Simulation summary

Compound; Symmetry; Method; Result
SmZn2; Imma, orthorhombic; r2SCAN; "ωp (E ∥ a) 4.3 eV; plasma energy ħω_p in the b direction 3.3 eV; c-axis plasma frequency 4.0 eV"
Hf4C3N; Pm-3m, cubic; PBEsol with spin–orbit coupling; "Drude plasma frequency 5.0 eV; rms Fermi velocity 0.78 ×10⁶ m/s; spin-summed density of states at the Fermi energy 0.18 per eV per atom; electron-phonon coupling strength 0.33; transport electron-phonon coupling constant 0.39; phonon energy at 50% of the integrated transport EPC strength λtr 59 meV"